Calculated properties

crystal & system & method & remark & result \\
\hline
slab of Si0.5Ge0.5(100) with OH and H bonded to the Si and Ge atoms of each dimer, respectively, on alternating sides of the row & etch step (*Ge)(*GeH)(*Si)Si(OH) + HCl(g) → (*Ge)(*GeH)(*Si)SiCl + H2O(g) (HCl replacing OH), silicon atom with starting bonds of 1.66 Å to oxygen, 2.36 Å to silicon and 2.40 and 2.47 Å to germanium, losing the 1.66 Å bond, 1.22 nm² simulation cell & transition-state theory on r2SCAN+rVV10 & this method missed its lab check on barriers; one random arrangement of the alloy & log base 10 of the number of barrier crossings per second per open site from the gas at 25 °C and 1 Torr -5.4; log base 10 of the number of barrier crossings per second per open site from the gas at 250 °C and 1 Torr -2.2; log base 10 of the number of barrier crossings per second per open site from the gas at 600 °C and 1 Torr -0.5; base-10 logarithm of the first-order rate constant in s⁻¹ for reaction of the adsorbed reactant at 25 °C -2.9; base-10 logarithm of the first-order rate constant in s⁻¹ for reaction of the adsorbed reactant at 250 °C 3.6; base-10 logarithm of the first-order rate constant in s⁻¹ for reaction of the adsorbed reactant at 600 °C 6.9 \\
H-terminated Si(001)-(2×1) under +1.5% biaxial strain & reaction SiH4(g) + H* → SiH3* + H2(g) (exchange with a surface group; the molecule's Si atom gives one of its own H atoms to the leaving group, and takes the surface's) at a surface Si atom, cell cross-section 2.44 nm² parallel to the surface & transition-state theory on ωB97M-V//r2SCAN+rVV10 with a CCSD(T) cluster correction & not checked against measurements & decadic logarithm of the rate per available site in 1/s, from the gas phase over the barrier, at 1 Torr and 400 °C -12.4; decadic logarithm of the rate per available site in 1/s, from the gas phase over the barrier, at 1 Torr and 600 °C -8.2; decadic logarithm of the rate per available site in 1/s, from the gas phase over the barrier, at 1 Torr and 800 °C -5.5; decadic logarithm of the rate per available site in 1/s, from the gas phase over the barrier, at 1 Torr and 1000 °C -3.7; log₁₀ of the first-order rate constant for reaction from the adsorbed state, in s⁻¹, at 400 °C -5.4; log₁₀ of the first-order rate constant for reaction from the adsorbed state, in s⁻¹, at 600 °C -1.0 \\
H-covered 4H-SiC(000-1) with bilayer steps & reaction SiHCl(g) + H* → SiH2Cl* (insertion in a surface bond) at a surface Si atom at a step's edge, 2.62 nm² cell & transition-state theory on r2SCAN+rVV10 & not checked against measurements & decadic logarithm of the rate per available site in 1/s, from the gas phase over the barrier, at 1 Torr and 1100 °C 3.4; decadic logarithm of the rate per available site in 1/s, from the gas phase over the barrier, at 1 Torr and 1350 °C 3.3; decadic logarithm of the rate per available site in 1/s, from the gas phase over the barrier, at 1 Torr and 1600 °C 3.2; log₁₀ of the first-order rate constant for reaction from the adsorbed state, in s⁻¹, at 1100 °C 10.8; log₁₀ of the first-order rate constant for reaction from the adsorbed state, in s⁻¹, at 1350 °C 11.1; log₁₀ of the first-order rate constant for reaction from the adsorbed state, in s⁻¹, at 1600 °C 11.2 \\
β-Si3N4(0001) with NH2 and NH coverages of 6.0 and 6.0 nm⁻² & etch step (*N)2(*NH)GeF + H2O(g) → (*N)2GeF(OH)···*NH2 (H2O adding across the Ge-N back bond (to *NH); Ge in place of the reacting Si atom), computational cell spanning 1.50 nm² in the surface plane & transition-state theory on HSE06-D3(BJ)//r2SCAN+rVV10 with a ωB97M-V cluster correction & r2SCAN+rVV10 missed its lab check on barriers & log base 10 of the number of barrier crossings per second per open site from the gas at 25 °C and 1 Torr -16.0; log base 10 of the number of barrier crossings per second per open site from the gas at 250 °C and 1 Torr -8.5; log base 10 of the number of barrier crossings per second per open site from the gas at 600 °C and 1 Torr -4.3; base-10 logarithm of the first-order rate constant in s⁻¹ for reaction of the adsorbed reactant at 25 °C -12.9; base-10 logarithm of the first-order rate constant in s⁻¹ for reaction of the adsorbed reactant at 250 °C -2.7; base-10 logarithm of the first-order rate constant in s⁻¹ for reaction of the adsorbed reactant at 600 °C 2.7 \\
OH-terminated α-cristobalite SiO2(101), 4.9 single SiOH/nm² & reaction O-H* + MoCl5 → O-MoCl4* + HCl (first ligand exchange), cell cross-section 1.63 nm² parallel to the surface & transition-state theory on HSE06-D3(BJ)//r2SCAN+rVV10 with a ωB97M-V cluster correction & r2SCAN+rVV10 missed its lab check on barriers & decadic logarithm of the rate per available site in 1/s, from the gas phase over the barrier, at 1 Torr and 200 °C 4.2; decadic logarithm of the rate per available site in 1/s, from the gas phase over the barrier, at 1 Torr and 300 °C 3.3; decadic logarithm of the rate per available site in 1/s, from the gas phase over the barrier, at 1 Torr and 400 °C 2.6; log₁₀ of the first-order rate constant for reaction from the adsorbed state, in s⁻¹, at 100 °C 5.3; log₁₀ of the first-order rate constant for reaction from the adsorbed state, in s⁻¹, at 200 °C 6.7; log₁₀ of the first-order rate constant for reaction from the adsorbed state, in s⁻¹, at 300 °C 7.6 \\
Ge(111) surface with each topmost Ge atom bonded to one H atom & etch step (*Ge)3GeH + H2(g) → (*Ge)2GeH2 + *GeH (H2 breaking the Ge-Ge back bond), computational cell spanning 1.25 nm² in the surface plane & transition-state theory on rev-vdW-DF2//r2SCAN+rVV10 & r2SCAN+rVV10 missed its lab check on barriers & log base 10 of the number of barrier crossings per second per open site from the gas at 25 °C and 1 Torr -39.6; log base 10 of the number of barrier crossings per second per open site from the gas at 250 °C and 1 Torr -20.6; log base 10 of the number of barrier crossings per second per open site from the gas at 600 °C and 1 Torr -10.5 \\